Computed values

## BaPtSb (space group P-6m2)
r²SCAN+rVV10 results
principal EFG component Vzz at Sb: -14.05 10²¹ V/m²
ηQ(Sb): 0.00
highest ¹²¹Sb NQR frequency: 55.3 MHz

## NbSCl (space group P3̄m1)
r²SCAN+D4 results
E_f: -1.44 eV/atom